DFT-LDA gives antipolar o-HfO2 (Pbca) with Ti substituted at 6.25% of the cation sites (clamped to the polar phase's (001) plane at -2% biaxial strain, in its own lowest orientation, one quasi-random Hf30Ti2O64 cell) (remark: not checked against measurements) a calculated VBM–CBM gap (counting any defect levels) of 3.06 eV.
ωB97X-D3(BJ) predicts that the transition state of the gas-phase ligand exchange Ir(acac)(CO)2 + AlCl3 → IrCl(CO)2 + Al(acac)Cl2 (singlet path, step 1 of 2; acac: acetylacetonate) has an Ir-O bond length (bond that breaks during the reaction) of 2.08 Å, a Mayer bond order (MBO) of the Ir–O bond cleaved during the reaction of 0.45, an Al-Cl bond length (bond that breaks during the reaction) of 2.17 Å, a Mayer bond order (MBO) of the Al–Cl bond cleaved during the reaction of 0.91, an Ir–Cl distance (bond formed in the reaction) of 2.65 Å and a Mayer bond order of the Ir–Cl bond formed in the reaction of 0.29.
rev-vdW-DF2 gives the band of the Si-Cl stretch of Cl bonded to Si (2 modes per cell) at the reacting site after the step SiH2Cl2(g) → SiH2Cl* + Cl* (at an adatom and the nearest rest atom (bare Si and bare Si)) on clean Si(111)-2×2 with adatoms (1.5 nm² cell) (remark: not checked against measurements; the product may have lower forms) an IIR per cell (E ⊥ surface) of 70 km/mol.
GGA-PBEsol predicts that Li on C's site in 4H-SiC [P63mc] (4H polytype, quasi-cubic (k) C site, charge +3, Li relaxed off the site, like an interstitial beside a vacancy) (remark: from a small supercell, whose images affect the defect strongly) has a minimum lithium–carbon separation within the combined coordination environment of Li and its starting site of 1.93 Å, a Li–C stretching force constant for the nearest C among the neighbors of Li and of its initial site of 4.8 eV/Å², a lithium–carbon separation (2nd–3rd closest C atoms neighbouring Li or its initial position) of 1.95 Å, a longitudinal force constant between Li and each of the 2nd to 3rd nearest C atoms neighboring it or its starting site of 4.2 eV/Å², a lithium–silicon separation (2 closest Si atoms neighbouring Li or its initial position) of 2.30 Å and a k_stretch(Li–Si) for the 2 nearest Si neighbouring Li or its starting site of 4.7 eV/Å².